Calculated properties

SrI₂ in Pbcn, no. 60 was studied in r²SCAN+rVV10, where its calculated smallest direct gap equals 4.55 eV. Within DFT-HSE06, Li₂PdF₆ in P-31m, no. 162 is found to have a calculated smallest direct gap of 4.07 eV. LiCuS in R-3m, no. 166 was studied in DFT-HSE06, where its calculated smallest direct gap equals 1.13 eV and its crystal density equals 3.88 g cm⁻³. Within DFT-HSE06, ZnSiO₃ ilmenite is found to have a calculated smallest direct gap of 6.15 eV, a crystal density of 5.23 g cm⁻³ and an energy above the convex hull of competing phases of 142 meV per atom. As measured, it has a density of 5.253 g/cm³ (ilmenite, X-ray density, powder X-ray diffraction). MgAsH in Ama2 was studied in DFT-HSE06, where its calculated smallest direct gap equals 2.46 eV. Li2BaSrF6 in Fm-3m was studied in DFT-HSE06, where its calculated smallest direct gap equals 9.09 eV. Li₃AgTe₂ in P-4m2, no. 115 was studied in DFT-HSE06, where its calculated smallest direct gap equals 2.64 eV. Cs2TlIrBr6 in P63mc was studied in DFT-HSE06, where its calculated smallest direct gap equals 3.13 eV and its calculated E_gap with SO coupling equals 2.85 eV. CaMgSbBr in P-3m1, no. 164 was studied in HSE06+D3, where its calculated smallest direct gap equals 2.98 eV and its crystal density equals 3.84 g cm⁻³. Within DFT-HSE06, Cd₄BeS₅ in I-4, no. 82 is found to have a calculated smallest direct gap of 2.59 eV, a crystal density of 4.53 g cm⁻³ and an energy above the convex hull of competing phases of 31 meV per atom. Within DFT-HSE06, LiMg₃SiAs in Pmm2, no. 25 is found to have a calculated smallest direct gap of 0.89 eV, a crystal density of 2.46 g cm⁻³ and an energy above the convex hull of competing phases of 41 meV per atom. NaCuTiS₃ in Cmcm, no. 63 was studied in DFT-HSE06, where its calculated smallest direct gap equals 0.53 eV.